We ran WC on rhombohedral TiCaF₆ (space group R-3m) and found that its theoretical lowest direct band-gap energy E_dir is 4.296 eV.
We ran PBEsol+SOC on tetragonal PdMoTiTa (space group P4mm) and found that its theoretical energy gap is 0.00 eV.